First-principles data

- Ni3V(001) (Pmmn), thickness t = 8.7 Å: DFT-PBEsol specific surface energy 2.6 J m-2
- lead dioxide (PbO2) (I4/m), (110)-oriented surface, thickness t = 15.9 Å: vdW-DF (remark: doubtful: it includes the strain energy of another functional's geometry) specific surface energy 0.3 J m-2
- In2ScN3(10-10) (P-3m1), thickness t = 8.5 Å: DFT-r2SCAN specific surface energy 2.7 J m-2
- AuNbSe2(10-10) (P63/mmc), thickness t = 8.9 Å: r²SCAN+SOC (remark: doubtful: it includes the strain energy of another functional's geometry) specific surface energy 0.8 J m-2
- MoCo8 (I4/mmm), (001) surface, 3.5 Å film: EAM (force field) specific surface energy 2.1 J m-2
- rock-salt ZrN (Fm-3m), (110) surface, 9.7 Å film: optB86b-vdW (remark: doubtful: it includes the strain energy of another functional's geometry) specific surface energy 2.9 J m-2
- Ga2AuIrLa(100) (P4/nmm), thickness t = 6.4 Å: MACE-MPA-0 (machine-learned potential) specific surface energy 0.9 J m-2
- Al3Ga2PAs4(100) (Imm2), thickness t = 8.0 Å: PET-MAD-S 1.6 (machine-learned potential) specific surface energy 0.8 J m-2
- ordered In0.2Al0.8P(100) (I-4), thickness t = 17.5 Å: r²SCAN+D3(BJ)-ATM specific surface energy 1.8 J m-2
- Al5CuRh4(110) (P4/mmm), thickness t = 8.4 Å: r²SCAN+SOC (remark: doubtful: it includes the strain energy of another functional's geometry) specific surface energy 1.9 J m-2
- BiAlO4(100) (Cmmm), thickness t = 6.5 Å: DFT-HSE06 (remark: doubtful: it includes the strain energy of another functional's geometry) specific surface energy 1.6 J m-2
- In2AuPd(10-10) (P-3m1), thickness t = 3.6 Å: DFT-r2SCAN specific surface energy 0.8 J m-2
- MgTe (Pmmn), (010) surface, 7.0 Å film: PET-OMat-S (machine-learned potential) specific surface energy 0.2 J m-2
- iron(II) niobate (FeNb2O6) (C2/m), (001)-oriented surface, thickness t = 6.0 Å: DFT-r2SCAN specific surface energy 1.0 J m-2
- SnPb4Te5(100) (I4/mmm), thickness t = 9.1 Å: DFT-HSE06 (remark: doubtful: it includes the strain energy of another functional's geometry) specific surface energy 0.2 J m-2
- CoZrC(10-10) (P-62m), thickness t = 5.1 Å: r²SCAN+rVV10 specific surface energy 2.7 J m-2
- BaZnOS (Pca21), (100) surface, 9.4 Å film: DFT-r2SCAN specific surface energy 0.4 J m-2
- In2AuBaGe(100) (I4mm), thickness t = 9.3 Å: HSEsol (remark: doubtful: it includes the strain energy of another functional's geometry) specific surface energy 0.8 J m-2
- CuHf6As2(10-10) (P-62m), thickness t = 12.7 Å: DFT-HSE06 (remark: doubtful: it includes the strain energy of another functional's geometry) specific surface energy 1.8 J m-2
- Y4AgZn (P4/mmm), (101) surface, 10.2 Å film: vdW-DF3-opt2 (remark: doubtful: it includes the strain energy of another functional's geometry) specific surface energy 1.3 J m-2
- GaInNa2Se4(100) (I-4), thickness t = 10.1 Å: DFT-HSE06 specific surface energy 0.4 J m-2
- CaPb (P4/mmm), (110) surface, 20.1 Å film: DFT-r2SCAN (remark: doubtful) specific surface energy 0.5 J m-2
- LiAg3Cl4 (I-42m), (100) surface, 11.6 Å film: DFT-r2SCAN specific surface energy 0.3 J m-2
- SnAuHf4N2(11-20) (P-6m2), thickness t = 8.1 Å: DFT-r2SCAN specific surface energy 1.7 J m-2